DFT results

Within HSE06+D3(BJ)//r2SCAN+rVV10, Ru6 cluster on defective freestanding 1L-MoS<sub>2</sub>, with 1 of every 16 top-face S atoms missing (lowest-lying isomer found, unreacted with the support) (remark: the same calculation in r2SCAN+rVV10 missed its lab check) is found to have an E<sub>b</sub>/n relative to isolated gas-phase atoms (positive = bound) of 4.08 eV.